amorphous SiO2 with 4.1 OH per 100 Å² of surface, reaction [C4H9O3P]H* + Hf(MeCp)2Me(OMe) → [C4H9O3P]Hf(MeCp)2(OMe)* + CH4 (Hf(MeCp)2Me(OMe) = methoxo(methyl)bis(methylcyclopentadienyl)hafnium) at a full inhibitor layer of butylphosphonic acid (bound by BuPO3H2 + OH* → PC4H10O3* + H2O; 3.4 per nm²), less one molecule per cell,, A = 1.45 nm², P = 10 Pa by transition-state theory on optB88-vdW//r2SCAN+rVV10 (remark: not checked against measurements; one patch of a glass that a learned potential made; the slab has a lower form; with estimated vibrations) → E_a for desorption of the gaseous product (Arrhenius, 250 °C) 0.24 eV, base-10 logarithm of the product desorption rate constant in s⁻¹ at 250 °C 12.3